According to harmonic transition-state theory on rev-vdW-DF2, RuCl2(CO)3(ads) → RuCl(CO)3(ads) + Cl(ads) on Ru(0001) at a Si precoverage of 11.8 nm⁻² (1.02 nm² cell) (remark: this method missed its lab check on clean surfaces' barriers; the layer has a lower arrangement that the search missed; an earlier saddle may be higher; may be too fast, as any rise to the separated fragments isn't counted) has a log10 of the reaction probability per collision from the gas (300 °C) of 0.0.